Simulation summary

| Compound | System | Functional | Remark | Result |
|---|---|---|---|---|
| Si(110), with one H on each top Si atom | etch step (*Si)(*SiH)Si(OH)2 + H2O(g) + NH3(g) → (*SiH)Si(OH)3 + *SiH + NH3(g) (H2O breaking the Si-Si back bond, with NH3 as the proton's relay; once the site has reacted with 1 H2O), 1.25 nm² cell | r2SCAN+rVV10 | - | change in outward dipole moment per cell after the reaction step and removal of any gaseous product, relative to the surface before the step -0.10 e Å |
| β-Si3N4(0001) with 6.0 Cl and 6.0 NH per nm² | etch step (*N)2(*NH)SiCl + HF(g) → (*N)(*NH)SiClF + *NH (HF breaking the Si-N back bond (to *N)), 1.50 nm² cell | r2SCAN+rVV10 | - | shift in the cell's outward dipole moment in the adsorbed-product state, referenced to the surface before the step -0.06 e Å |
| H-terminated Si0.5Ge0.5(100)-(2×1) with one H per dimer atom | etch step (*Ge)(*Si)(*SiH)GeF + HF(g) + H2O(g) → (*Ge)(*Si)GeF2 + *SiH2 + H2O(g) (HF breaking the Ge-Si dimer bond, with H2O as the proton's relay), Ge site, starting neighbours F 1.77 Å, Si 2.40 Å, Si 2.46 Å, Ge 2.44 Å, the 2.46 Å bond breaks, 1.22 nm² surface cell | r2SCAN+rVV10 | one random arrangement of the alloy | Δμ_z per cell (TS − initial surface, z pointing out of the surface) 0.38 e Å; Hirshfeld charge on the reacting Ge atom at the transition state 0.27 e; Hirshfeld charge on the reacting Si atom at the transition state -0.06 e; Hirshfeld charge on the reacting F atom at the transition state -0.17 e; Hirshfeld charge on the reacting O atom at the transition state -0.11 e; change in outward dipole moment per cell after the reaction step and removal of any gaseous product, relative to the surface before the step -0.04 e Å |
| α-cristobalite SiO2(101) with 4.9 single silanols per nm² | reaction Ga-O-H* + Zr(NMe2)4 → Ga-O-Zr(NMe2)3* + HNMe2 (next cycle's ligand exchange; following O-H* + GaMe3 → O-GaMe2* + CH4 and then O-GaMe2* + H2O → O-GaMe(OH)* + CH4 and then O-GaMe(OH)* + H2O → O-Ga(OH)2* + CH4; the grafted Ga is bonded to one O and one OH of the surface), 1.63 nm² cell | r2SCAN+rVV10 | other bonds change too; the starting surface has a lower form | change in the supercell dipole moment along the outward surface normal from the pre-reaction surface to the TS 0.63 e Å; vacuum-aligned highest occupied eigenvalue of the slab in the final state without any gas-phase product -5.17 eV; E_LUMO of the reacted slab vs. vacuum (any gas-phase product removed) -1.40 eV; change in outward dipole moment per cell from the pre-reaction to the post-reaction surface (any gaseous product removed) 0.83 e Å |
| bare (110) surface of In0.5Ga0.5As | etch step Cl2(g) → Cl (on 1 As) + Cl (on 1 Ga) (Cl2 breaking its Cl-Cl bond), 1.46 nm² surface cell | r2SCAN+rVV10 | the alloy is an ordered stand-in | Δμ_z per cell (TS − initial surface, z pointing out of the surface) -0.41 e Å; shift in the cell's outward dipole moment in the adsorbed-product state, referenced to the surface before the step -0.37 e Å |
| bare AlN(10-10) | etch step CH2F2(g) → CH2 (on 1 N) + 2 F (each on 1 Al), with the surface's Al-N formed, and Al-N parted (CH2F2 breaking its C-F bond), 0.93 nm² cell | r2SCAN+rVV10 | crowded by its periodic images | shift in the cell's outward dipole moment in the adsorbed-product state, referenced to the surface before the step -0.33 e Å |
| otherwise clean GaP(110) | reaction Ga(CH3)2* → GaCH3* + CH3* (decomposition of an adsorbed fragment; the group's CH3 moves to a surface Ga atom that is bonded to its site, and its Ga atom bonds to a surface Ga atom that is bonded to its site) at two bonded surface atoms (Ga-CH3 and P-Ga(CH3)2), 1.25 nm² supercell | r2SCAN+rVV10 | - | change in the supercell dipole moment along the outward surface normal from the pre-reaction surface to the TS 0.09 e Å; Δμ⊥ of the cell (outward), products adsorbed relative to the surface before the step -0.01 e Å |
| GaN(10-10) with each surface Ga terminated by one F and each surface N by one H | etch step *GaF + *NH + HF(g) + HF(g) → *GaF-F + *NH-H + HF(g) (HF splitting its H-F bond over GaF and NH, with a second HF as the proton's relay), 0.99 nm² surface cell | r2SCAN+rVV10 | - | change in outward dipole moment per cell after the reaction step and removal of any gaseous product, relative to the surface before the step -0.09 e Å |
| Ge(100)-(2×1), with one OH and one H on each dimer, and every OH on the same side of the row | etch step (*Ge)2(*GeH)Ge(OH) + H2O(g) + H2O(g) → (*Ge)(*GeH)Ge(OH)2 + *GeH + H2O(g) (H2O breaking the Ge-Ge back bond, with a second H2O as the proton's relay), at the Ge that starts bonded to O at 1.80, Ge at 2.44, Ge at 2.45 and Ge at 2.52 Å, whose 2.45 Å bond breaks, 1.28 nm² cell | r2SCAN+rVV10 | - | Δμ_z per cell (TS − initial surface, z pointing out of the surface) 0.21 e Å; change in outward dipole moment per cell after the reaction step and removal of any gaseous product, relative to the surface before the step -0.02 e Å |